Calculated properties

Crystal	Space group	Theory	Shortfall of the RPA's cohesive energy [eV per atom]
SrCaAl2Si2N6	P1	derived from diffusion Monte Carlo on cohesion (with LDA's fixed nodes) and from the RPA on formation and cohesion (on r2SCAN's orbitals)	0.17
MgSiAsP	I212121	derived from diffusion Monte Carlo on cohesion (with LDA's fixed nodes) and from the RPA on formation and cohesion (on r2SCAN's orbitals)	0.14
SiP	P63/mmc	derived from diffusion Monte Carlo on cohesion (with LDA's fixed nodes) and from the RPA on formation and cohesion (on r2SCAN's orbitals)	0.11
AlSiCN	P3m1	derived from diffusion Monte Carlo on cohesion (with LDA's fixed nodes) and from the RPA on formation and cohesion (on r2SCAN's orbitals)	0.29
Ca(OH)2	P21/c	derived from diffusion Monte Carlo on cohesion (with LDA's fixed nodes) and from the RPA on formation and cohesion (on r2SCAN's orbitals)	0.19
Ca2H3I	P-3m1	derived from diffusion Monte Carlo on cohesion (with LDA's fixed nodes) and from the RPA on formation and cohesion (on r2SCAN's orbitals)	0.17
Sr2(CN2)Cl2	C2/m	derived from diffusion Monte Carlo on cohesion (with LDA's fixed nodes) and from the RPA on formation and cohesion (on r2SCAN's orbitals)	0.22
beta-Si3N4	P63/m	derived from diffusion Monte Carlo on cohesion (with LDA's fixed nodes) and from the RPA on formation and cohesion (on r2SCAN's orbitals)	0.27
Al2CS	I-42d	derived from diffusion Monte Carlo on cohesion (with LDA's fixed nodes) and from the RPA on formation and cohesion (on r2SCAN's orbitals)	0.26
Li2(BF4)F	I41/amd	derived from diffusion Monte Carlo on cohesion (with LDA's fixed nodes) and from the RPA on formation and cohesion (on r2SCAN's orbitals)	0.30
Al2SiTe	I-42d	derived from diffusion Monte Carlo on cohesion (with LDA's fixed nodes) and from the RPA on formation and cohesion (on r2SCAN's orbitals)	0.20
rock-salt CaTe	-	derived from diffusion Monte Carlo on cohesion (with LDA's fixed nodes) and from the RPA on formation and cohesion (on r2SCAN's orbitals)	0.28
α-quartz SiO2	P3221	derived from diffusion Monte Carlo on cohesion (with LDA's fixed nodes) and from the RPA on formation and cohesion (on r2SCAN's orbitals)	0.32
Al5As3Se3	Pmm2	derived from diffusion Monte Carlo on cohesion (with LDA's fixed nodes) and from the RPA on formation and cohesion (on r2SCAN's orbitals)	0.21
Mg(NH3)2Cl2	Imma	derived from diffusion Monte Carlo on cohesion (with LDA's fixed nodes) and from the RPA on formation and cohesion (on r2SCAN's orbitals)	0.14
Na3BP2	P21/c	derived from diffusion Monte Carlo on cohesion (with LDA's fixed nodes) and from the RPA on formation and cohesion (on r2SCAN's orbitals)	0.09
rock-salt LiH	-	derived from diffusion Monte Carlo on cohesion (with LDA's fixed nodes) and from the RPA on formation and cohesion (on r2SCAN's orbitals)	0.10
zinc-blende BP	-	derived from diffusion Monte Carlo on cohesion (with LDA's fixed nodes) and from the RPA on formation and cohesion (on r2SCAN's orbitals)	0.21
orthorhombic Sb2Se3	Pnma	derived from diffusion Monte Carlo on cohesion (with LDA's fixed nodes) and from the RPA on formation and cohesion (on r2SCAN's orbitals)	0.01
Ba2CaP2	P21/c	derived from diffusion Monte Carlo on cohesion (with LDA's fixed nodes) and from the RPA on formation and cohesion (on r2SCAN's orbitals)	0.13
Li3P11	Cm	derived from diffusion Monte Carlo on cohesion (with LDA's fixed nodes) and from the RPA on formation and cohesion (on r2SCAN's orbitals)	0.05
Mg3Se2S	P-3m1	derived from diffusion Monte Carlo on cohesion (with LDA's fixed nodes) and from the RPA on formation and cohesion (on r2SCAN's orbitals)	0.19